formula & symmetry & functional & result \\
\hline
Bi2 Mo1 O6 & No. 121 & r²SCAN shifted to the HSE06 gap + SOC & refractive index at long wavelengths 2.39; electronic permittivity 5.69; refractive index at 589 nm 2.52; birefringence at long wavelengths 0.050; birefringence at 589 nm 0.074; Abbe number 13 \\
Ca5 Pb3 Zn1 & No. 193 & r2SCAN & resistivity times mean free path along worst axis 43.7 ×10⁻¹⁶ Ω m² \\
Be1 P1 Ta2 & No. 11 & r2SCAN & colour CIELAB (L*) 78; colour CIELAB (a*) -1; colour CIELAB (b*) 2; colour CIELAB (C*) 2 \\
Al6 Co1 Ru5 & No. 71 & r2SCAN & energy of formation -0.68 eV per atom \\